Calculated properties

r2SCAN meta-GGA gives the Ti-Fe-Ni compound Ti2FeNi (space group P4/mmm) an imaginary part of the interband dielectric function at 3 eV of 20 and an imaginary part of the interband dielectric function at 5 eV of 13. r2SCAN meta-GGA predicts that the Hf-Ti-Pt compound Hf2TiPt (space group P4/mmm) has an imaginary part of the interband dielectric function at 0.5 eV of 67, an imaginary part of the interband dielectric function at 0.75 eV of 51, an imaginary part of the interband dielectric function at 1 eV of 33, an imaginary part of the interband dielectric function at 1.25 eV of 34, an imaginary part of the interband dielectric function at 1.5 eV of 32 and an imaginary part of the interband dielectric function at 2 eV of 24. r2SCAN meta-GGA predicts that the Ba-Ca-Mg-Cu compound BaCa2MgCu (space group P4/mmm) has an imaginary part of the interband dielectric function at 3 eV of 5.4 and an imaginary part of the interband dielectric function at 5 eV of 3.3. r2SCAN meta-GGA predicts that YPdP (yttrium palladium phosphide) (space group P63/mmc) has an imaginary part of the interband dielectric function at 3 eV of 8.0 and an imaginary part of the interband dielectric function at 5 eV of 6.9. r2SCAN meta-GGA predicts that the Zr-Pd compound ZrPd8 (space group I4/mmm) has an imaginary part of the interband dielectric function at 0.5 eV of 61, an imaginary part of the interband dielectric function at 0.75 eV of 48, an imaginary part of the interband dielectric function at 1 eV of 42, an imaginary part of the interband dielectric function at 1.25 eV of 32, an imaginary part of the interband dielectric function at 1.5 eV of 24 and an imaginary part of the interband dielectric function at 2 eV of 22. r2SCAN meta-GGA gives SrCa2LaS4 (strontium calcium lanthanum sulfide) (space group P2/m) an imaginary part of the interband dielectric function at 0.5 eV of 0.06, an imaginary part of the interband dielectric function at 0.75 eV of 0.22, an imaginary part of the interband dielectric function at 1 eV of 1.3, an imaginary part of the interband dielectric function at 1.25 eV of 0.67, an imaginary part of the interband dielectric function at 1.5 eV of 0.61 and an imaginary part of the interband dielectric function at 2 eV of 0.79. r2SCAN meta-GGA gives the Ba-Sr-In compound BaSr2In (space group Immm) an imaginary part of the interband dielectric function at 3 eV of 5.4 and an imaginary part of the interband dielectric function at 5 eV of 2.6. r2SCAN meta-GGA gives Sc5As4Te (space group Immm) an imaginary part of the interband dielectric function at 0.5 eV of 13, an imaginary part of the interband dielectric function at 0.75 eV of 4.3, an imaginary part of the interband dielectric function at 1 eV of 4.5, an imaginary part of the interband dielectric function at 1.25 eV of 7.7, an imaginary part of the interband dielectric function at 1.5 eV of 9.5 and an imaginary part of the interband dielectric function at 2 eV of 10.